Formula	Theory	Remark	Energy difference ΔE with respect to the P21/c phase [meV atom⁻¹]
cubic HfO₂	LDA	doubtful: it includes the strain energy of another functional's geometry	59.60